First-principles data

With r2SCAN+rVV10, we obtain for Y4InTe2Se [P2/m] an interband part of Im ε(ω) at a photon energy of 3 eV of 6.5 and an interband part of Im ε(ω) at a photon energy of 5 eV of 7.5.
With r2SCAN, we obtain for SrCa2PN [P4/mmm] an effective mass of electrons in the (001) plane of 0.74 m₀ and an effective mass of electrons along the crystallographic c axis of 0.13 m₀.
Calculations on silver tellurate (Ag2TeO4) [Fddd] with r2SCAN yield an optical reflectivity R at 450 nm of 17 %, an optical reflectivity R at 550 nm of 19 %, an optical reflectivity R at 633 nm of 19 % and an optical reflectivity R at 650 nm of 19 %.
With r2SCAN, we obtain for HfVB4 [Immm] a size of the V NMR quadrupolar coupling CQ of 2.66 MHz, a highest zero-field quadrupole resonance frequency of the V nuclei of 0.540 MHz, an electric field gradient Vzz at B of 0.46 ×10²¹ V/m², a B quadrupolar asymmetry parameter ηQ of 0.64, a size of the B NMR quadrupolar coupling CQ of 0.456 MHz and a highest zero-field quadrupole resonance frequency of the B nuclei of 0.243 MHz.
Calculations on Ni3Pt3Sn2 [Pmmm] with r2SCAN yield a ΔHf of -0.3 eV per atom.
Calculations on Ag2CuCl2F [Cmc21] with r2SCAN+rVV10 yield a minimum Cu–F interatomic distance of 2.13 angstrom, a minimum Cu–Cl interatomic distance of 2.21 angstrom and a minimum Ag–F interatomic distance of 2.32 angstrom.
With r2SCAN, we obtain for Ta3Nb8 [C2/m] a plasma frequency of 6.86 eV, an rms band velocity at the Fermi level of 4.93 ×10⁵ m/s, a resistivity–mean free path product (ρλ) of 5.64 ×10⁻¹⁶ Ω m², a lowest free-carrier plasma energy of 6.71 eV, a largest principal value of ωp of 7.04 eV and a ρλ product along the best axis of 5.38 ×10⁻¹⁶ Ω m².
Calculations on Mn2Ga2S5 [P-3m1] with r2SCAN + spin-orbit coupling yield a magnetocrystalline anisotropy coefficient of 0.093 MJ/m³ and a magneto-crystalline anisotropy energy E_MCA of 0.052 meV per magnetic atom.